Computed values

Calculations on the reaction CH3* → CH2* + H* on Al/Ni-terminated NiAl(110) precovered with 5.3 CH3 per nm² (0.94 nm² cell) with harmonic transition-state theory on rev-vdW-DF2 (remark: this method missed its lab check on clean surfaces' barriers) yield a log10(k_f/s⁻¹) at 200 °C of 4.7, a log10(k_f/s⁻¹) at 300 °C of 6.2, a log10(k_f/s⁻¹) at 400 °C of 7.2 and a log10(k_rev/s⁻¹) at 300 °C, per site at unit coverages of 7.7.
With harmonic transition-state theory on optB88-vdW//rev-vdW-DF2, we obtain for the reaction CH3CC* → CH2CC* + H* on Si-terminated TaSi2(10-12) (remark: the same calculation in rev-vdW-DF2 missed its lab check on barriers) a log10(k_f/s⁻¹) at 200 °C of -0.8, a log10(k_f/s⁻¹) at 300 °C of 1.6, a log10(k_f/s⁻¹) at 400 °C of 3.3 and a log10(k_rev/s⁻¹) at 300 °C, per site at unit coverages of 6.0.
Calculations on PO* + * → O* + P* on Si-terminated Mo3Si(110), with * a surface site with harmonic transition-state theory on optB88-vdW//rev-vdW-DF2 (remark: the same calculation in rev-vdW-DF2 missed its lab check on barriers; the saddle has no imaginary mode on a rigid slab) yield a log10(k_f/s⁻¹) at 200 °C of 11.1, a log10(k_f/s⁻¹) at 300 °C of 11.4, a log10(k_f/s⁻¹) at 400 °C of 11.7 and a log10(k_rev/s⁻¹) at 300 °C, per site at unit coverages of 4.5.
With harmonic transition-state theory on RPBE//rev-vdW-DF2, we obtain for the surface step Ru(PF3)2(ads) → Ru(PF3)(ads) + PF3(ads) on CsCl-structured RuSi(110) with mixed Ru/Si termination (remark: an earlier saddle may be higher) a log10(k_f/s⁻¹) at 200 °C of -0.6, a log10(k_f/s⁻¹) at 300 °C of 1.8, a log10(k_f/s⁻¹) at 400 °C of 3.4 and a log10(k_rev/s⁻¹) at 300 °C, per site at unit coverages of 3.8.
Calculations on CCHCH2CH(O)CHC* → CCHCH(O)CH2CC* + H* on W(110) with harmonic transition-state theory on rev-vdW-DF2 (remark: this method missed its lab check on barriers) yield a log10(k_f/s⁻¹) at 200 °C of 8.7, a log10(k_f/s⁻¹) at 300 °C of 9.5, a log10(k_f/s⁻¹) at 400 °C of 10.0 and a log10(k_rev/s⁻¹) at 300 °C, per site at unit coverages of 0.3.
With harmonic transition-state theory on RPBE//rev-vdW-DF2, we obtain for the reaction Si(CH3)(N(C(CH3)(NCH3))(CH3))* → Me-amd* + SiCH3* on Ru(0001) (Me-amd: N,N'-dimethylacetamidinate) a log10(k_f/s⁻¹) at 200 °C of 12.7, a log10(k_f/s⁻¹) at 300 °C of 12.8, a log10(k_f/s⁻¹) at 400 °C of 13.0 and a log10(k_rev/s⁻¹) at 300 °C, per site at unit coverages of 6.5.
Calculations on the reaction Ir(cod)(Cp)* + O* → Ir(Cp)* + cyclo[CH(O)CH2CH2CHCHCH2CH2CH]* on Ir(211) (cod: 1,5-cyclooctadiene) with harmonic transition-state theory on optB88-vdW//rev-vdW-DF2 (remark: the same calculation in rev-vdW-DF2 missed its lab check on barriers; a much lower path may exist; only an estimate, as no saddle converged) yield a lg(k_f/s⁻¹) at 200 °C, site-normalised, unit coverages of -41.8, a lg(k_f/s⁻¹) at 300 °C, site-normalised, unit coverages of -32.3, a lg(k_f/s⁻¹) at 400 °C, site-normalised, unit coverages of -25.6 and a log10(k_rev/s⁻¹) at 300 °C, per site at unit coverages of -52.6.
Calculations on the reaction MoF5* + BH2* → MoF4* + BH2F* on Mo(110) precovered with 23.2 B per nm² (lateral cell area: 1.12 nm²) with harmonic transition-state theory on optB88-vdW//rev-vdW-DF2 (remark: the same calculation in rev-vdW-DF2 missed its lab check on clean surfaces' barriers; a ligand has nearly left the adsorbed molecule; an adsorbed state may be short-lived; the barrier may be too low, as DFT didn't follow the whole path; only an estimate, as no saddle converged; further bonds break past the saddle) yield a lg(k_f/s⁻¹) at 200 °C, site-normalised, unit coverages of 3.9, a lg(k_f/s⁻¹) at 300 °C, site-normalised, unit coverages of 5.3 and a lg(k_f/s⁻¹) at 400 °C, site-normalised, unit coverages of 6.3.